Calculated properties

CH$_4$(ads) on Ni$_2$Al$_3$(10$\bar{1}$1) with Al termination by optB88-vdW//rev-vdW-DF2 (remark: the same calculation in rev-vdW-DF2 missed its lab check on binding energies) -> harmonic free energy of adsorption at 10 Pa (200 °C) 0.61 eV, harmonic free energy of adsorption at 10 Pa (300 °C) 0.76 eV, harmonic free energy of adsorption at 10 Pa (400 °C) 0.90 eV
BH$_2$Cl_ads on rhodium (100) by optB88-vdW//rev-vdW-DF2 (remark: the same calculation in rev-vdW-DF2 missed its lab check on binding energies; some starts fell apart, so it may be short-lived) -> harmonic free energy of adsorption at 10 Pa (200 °C) -0.85 eV, harmonic free energy of adsorption at 10 Pa (300 °C) -0.59 eV, harmonic free energy of adsorption at 10 Pa (400 °C) -0.34 eV